Computed values

α-cristobalite SiO2(101) with 4.9 single silanols per nm², band of the symmetric Si-C stretch of CH3 bonded to Si (mixed with the Si-N stretch of N bonded to two C and Si; one mode per cell) at the reacting site after the step O-H* + SiMe2(NMe2)2 → O-SiMe2(NMe2)* + HNMe2, 1.6 nm² cell; r2SCAN+rVV10 (remark: the product may have lower forms; less sure, as it couples to atoms that were held); share of the assigned vibration in the band 35 %
bare (110)-oriented Mo, band of the rock of CH3 bonded to Si (mixed with the rock of CH3 bonded to Mo and Si; the higher in wavenumber of 2 such; one mode per cell) at the reacting site after the step SiHMe3 → SiMe3* + H*, 1.1 nm² supercell; r2SCAN+rVV10 (remark: the product may have lower forms); share of the assigned vibration in the band 59 %
hydroxylated m-HfO₂(1̄11) with 2.3 terminal and 2.3 bridging OH groups per nm², band of the torsion of OH bonded to Hf (mixed with the Hf-O stretch of OH bonded to Hf; motion of the slab's own bonds; 3 modes per cell) at the reacting site before the step O-H* + HfI4 → O-HfI3* + HI, 1.3 nm² supercell; r2SCAN+rVV10 (remark: less sure, as it couples to atoms that were held); share of the assigned vibration in the band 48 %